Computed values

freestanding HfO2 membrane with (111) faces and 2 cation layers, derived from the polar oIII polymorph (Pca2_1), polar axis ∥ c, 4 (O → 2 F)/45 Å² on each face, +/− faces defined by as-cut P by PBEsol on r²SCAN+rVV10 geometries (remark: not checked against measurements) → ΔE_bulk of the parent phase relative to the m-phase (P21/c) 60.0 meV per cation
a free-standing (011) film of 8 cation layers cut from polar orthorhombic (Pca21) ZrO2, polar axis c, with 4 H2O taken up on each face per 38 Å² cell by r²SCAN+rVV10 (remark: not checked against measurements) → ΔE_bulk of the parent phase relative to the m-phase (P21/c) 34.8 meV per cation
freestanding Hf0.5Zr0.5O2 membrane with (011) faces and 8 cation layers, derived from the polar oIII polymorph (Pca2_1), [001] polar axis, Hf and Zr on alternating atomic planes, NH3 adsorbed on both surfaces at 3 per 37 Å² each by PBEsol on r²SCAN+rVV10 geometries (remark: not checked against measurements) → ΔE_bulk of the parent phase relative to the m-phase (P21/c) 55.2 meV per cation